Computed values

compound & system & theory & log10 of the rate coefficient in 1/s at 200 °C & log10 of the rate coefficient in 1/s at 300 °C & log10 of the rate coefficient in 1/s at 400 °C \\
\hline
diffusion of H toward the bulk at the stepped Ir(211) surface & 1.4 H/nm², most stable subsurface site at depth ≤ 2.15 Å → most stable site at depth 2.15–4.3 Å, no tunneling correction & BEEF-vdW + harmonic transition-state theory on rescaled rev-vdW-DF2 geometries and vibrations & 6.8 & 7.9 & 8.7 \\